Simulation summary

HSE run on V_O–F complex near the o-Hf0.5Zr0.5O2(100)/a-SiO2 interface, 5.9 Å from interface 1, on the orthorhombic Hf0.5Zr0.5O2 side (remark: one site in one model; shallow levels aren't counted) finished: stable charge q for EF at the VBM of orthorhombic Hf0.5Zr0.5O2 = 1 e, stable charge q for EF at the CBM of orthorhombic Hf0.5Zr0.5O2 = 0.00 e